First-principles data

formula & space group & case & method & result \\
\hline
zinc-blende GaN & F-43m & Se substituting for Ga, 1 in 16 & HSE06 & lattice parameter a 4.532 Å; doped-site bond distance d$_{avg}$, averaged over the 4 nearest neighbours 2.192 Å; atomic volume change ΔΩ/Ω$_{0}$ 2.292 % \\
monoclinic SrCuCrS$_{3}$ & P2$_{1}$/m & F-for-S substitution (next to 3 Cr), 16.7% F & PBEsol+U & total spin moment per cell 7 μB; maximum spin magnetic moment on a single atom 3.821 μB \\
tetragonal Zn$_{3}$Se$_{2}$Te & I$\bar{4}$m2 & (100) facet, 8.2 Å film & HSE06 & computed band gap E$_{g}$ 2.50 eV \\
monoclinic YIn$_{2}$SnSe$_{4}$ & P2/m & - & r2SCAN+SOC & average DOS within approximately ±0.4 eV of the Fermi level 0.302 states/eV per atom \\